crystal; space group; system; measured; method; remark; result
Co2Ni2N; Pmma, no. 51; -; -; r²SCAN, with faces that a learned potential relaxed and DFT didn't; -; E_f (5 nm NP, from slabs relaxed by MLIP, not DFT) 0.227 eV per atom
YRhO3; Cmcm, no. 63; -; -; r²SCAN; -; mean atomic volume 11 Å³ per atom
SrGa2S4; Fddd, no. 70; -; -; the study of doping limits (r²SCAN, against HSE06's band edges); -; "p-type doping limit above the VBM 0.07 eV; n-type pinning energy below the CBM 0.54 eV"
NbCuSi; P4/nmm, no. 129; -; -; r²SCAN, quasi-harmonic to first order; -; coefficient of linear thermal expansion parallel to c at 300 K from DFT with the r2SCAN functional 9.7 ×10⁻⁶ K⁻¹
UNi2Zn3; Imm2; -; -; r²SCAN; -; "calculated density 10.19 g/cc; decomposition energy (negative if stable) 63 meV per atom; cohesive energy 3.37 eV per atom; total DOS at the Fermi energy 0.20 per eV per atom"
(100) PtGeSe surface; P213, no. 198; -; -; r²SCAN; -; E_surf 1.1 J m-2
(001) CsNdIr4Si4 surface; P4/mmm, no. 123; -; -; r²SCAN; -; E_surf 0.3 J m-2
(110) Ag2ScInS4 surface; P2/m, no. 10; slab: large; -; the study of adsorption in HSE06 (starting from r²SCAN+rVV10's structures); -; HSE06 adsorption energy of CO -0.36 eV
InSiAsO6; P312, no. 149; neutral vacant oxygen site; -; r²SCAN with the RPA's correction; -; V_O formation energy (RPA-corrected) 4.85 eV
Mg2Ti4N3; R-3m; -; -; r²SCAN; -; "calculated density 4.03 g/cc; decomposition energy (negative if stable) 45 meV per atom; cohesive energy 5.39 eV per atom; total DOS at the Fermi energy 0.53 per eV per atom"
(013) Y2ThNi2 surface; Immm, no. 71; no spin; -; r²SCAN; -; E_surf 1.1 J m-2
Ba23PbMo8O48; P-1; -; -; r²SCANh; -; mean atomic volume 17 Å³ per atom
Ba40ZrBi15O16; I4/mmm; -; -; r²SCAN+rVV10; -; mean atomic volume 34 Å³ per atom
(011) Ga4GeBiAs2 surface; Pmm2, no. 25; -; -; r²SCAN; -; E_surf 0.6 J m-2
Ni12Si; Im-3, no. 204; -; -; r²SCAN; -; "calculated density 8.67 g/cc; decomposition energy (negative if stable) 144 meV per atom; cohesive energy 4.62 eV per atom; total DOS at the Fermi energy 1.12 per eV per atom"
CsRbPdTeO5; Pmmn, no. 59; -; -; HSE06; -; calculated E_gap 3.3 eV
(111) Pd2TaGa surface; Fm-3m, no. 225; -; -; r²SCAN; -; E_surf 1.5 J m-2
(11-20) Cs13Pd5C12 surface; R-3, no. 148; -; -; r²SCAN; -; work function Φ 1.7 eV
BiTh2O2; I4/mmm, no. 139; -; -; r²SCAN; -; magnetic moment 0.2 μB per atom
(11-20) Li3Ga2N3 surface; P3m1, no. 156; -; -; r²SCAN; -; E_surf 1.4 J m-2
NaBa3TaO6; R-3c, no. 167; -; -; HSE06; -; calculated minimum direct energy gap 4.93 eV
V2AlB6; R3m; -; -; r²SCAN; -; E_f -0.5 eV per atom
PrCuGe3; Cmmm; -; -; r²SCAN; 4f moments left out; magnetic moment 0.0 μB per atom
PtHg2; P-62m, no. 189; -; PtHg2 (P4/mmm): formation enthalpy = -5.5 kcal/mol, or -0.0795 eV/atom; LDA; -; E_f 0.0 eV per atom